Simulation summary

Formula, Symmetry, System, Theory, Remark, Result
cubic niobium carbide, -, "Bi dopant on a Nb site, 1 in 16", rMGGAC, -, density of states within about 0.4 eV of the Fermi level 0.315 states/eV per atom
AlB3N3As, Pm, -, r2SCAN meta-GGA, -, density of states within about 0.4 eV of the Fermi level 0.143 states/eV per atom
VPd8, I4/mmm, "Au substituting for Pd (next to 10 Pd and 2 V), 1 in 24", r2SCAN meta-GGA, -, density of states within about 0.4 eV of the Fermi level 0.974 states/eV per atom
CoIn4, Pm-3m, -, WC, -, density of states within about 0.4 eV of the Fermi level 0.496 states/eV per atom
Nb3N2, R-3c, "neutral N monovacancy, 40-atom cell", OFR2, -, density of states within about 0.4 eV of the Fermi level 0.453 states/eV per atom
HfTi2In, P4/mmm, "neutral Hf-on-In antisite, 32-atom cell", HSE06 hybrid DFT, -, density of states within about 0.4 eV of the Fermi level 0.811 states/eV per atom
ScSi (scandium monosilicide), Pnma, -, HSE12, -, density of states within about 0.4 eV of the Fermi level 0.312 states/eV per atom
SnGe6, Imm2, "As dopant on a Ge site (site 2 of 7), 1 in 24", r²SCAN+rVV10, -, density of states within about 0.4 eV of the Fermi level 0.150 states/eV per atom
TiSnTaSe6, P3m1, "Pb substituting for Sn, 1 in 4", r²SCAN+D3(BJ), -, density of states within about 0.4 eV of the Fermi level 0.341 states/eV per atom
Mg5HfAg4, P4/mmm, "neutral Hf monovacancy, 40-atom cell", AM05, -, density of states within about 0.4 eV of the Fermi level 0.444 states/eV per atom
VSiC2, P3m1, "Bi dopant on a Si site (site 2 of 3), 1 in 12", vdW-DF-cx, -, density of states within about 0.4 eV of the Fermi level 0.378 states/eV per atom
Cu3Al, P3m1, -, HSE12s, -, density of states within about 0.4 eV of the Fermi level 0.243 states/eV per atom
Sc2RhGa3, P63/mmc, -, SG4, "doubtful: the average over energy may be far from the value at the Fermi level itself, and can even change the other way", density of states within about 0.4 eV of the Fermi level 0.653 states/eV per atom
CrIr3, Pm-3m, "Ni dopant on an Ir site, 4.17% Ni", OFR2, -, density of states within about 0.4 eV of the Fermi level 0.774 states/eV per atom; spin polarisation near the Fermi level 35.64 %; net spin moment of the cell 10.9 μB; largest spin moment on one atom 1.957 μB
Pd3Se4, I41/amd, "Cl dopant on a Se site, 1 in 16", DFT (PBEsol), -, density of states within about 0.4 eV of the Fermi level 0.528 states/eV per atom
Ca4LaY3Te7S, Cm, far pair, optB88-vdW, -, density of states within about 0.4 eV of the Fermi level 0.465 states/eV per atom